Compound, Symmetry, Case, Method, Largest single-site spin moment (m_max) [Bohr magnetons]
MnPt2Pd9, P-3m1, on the lattice of MnPt2Ni9, DFT (PBEsol), 3.282